| compound | symmetry | functional | remark | mixing enthalpy with respect to I-42m LiCd<sub>2</sub>ScTe<sub>4</sub> and I-42m LiMg<sub>2</sub>ScTe<sub>4</sub> [meV/atom] |
|---|---|---|---|---|
| Li2Mg3CdSc2Te8 | C2 | LDA | doubtful: it includes the strain energy of another functional's geometry | 0.077 |
| Sc<sub>2</sub>Cd<sub>3</sub>MgLi<sub>2</sub>Te<sub>8</sub> | C2 | HSE06 | doubtful: it includes the strain energy of another functional's geometry | 0.076 |